Calculated properties

Compound; Symmetry; Theory; Computed E_gap [eV]
PtSbSiS4Br3; P-1, No. 2; HSE06; 2.17
LuCuI4; Pc, No. 7; HSE06; 3.86
Mg10Al3O4(NH)2(CN2)8F; R3m; HSE06; 1.70
PdAlGe2Ir2Te3; P21/c, No. 14; HSE06; 0.09
CsGaSb4Si2Se12; P-42c, No. 112; HSE06; 2.41
In11Ga12Ge2P23; P3m1, No. 156; HSE06; 0.14
Cs4SnTe2Se2; Pnma, No. 62; r²SCAN; 1.99
Ni3IrO6; R3, No. 146; r²SCAN; 0.00